Simulation summary

Task: estimate the mBJ result for In on the Si site in Mg₂SiGeO₆ [R3] (1 out of 4).
Answer: net spin moment of the cell 1 μB and largest spin moment on one atom 0.120 μB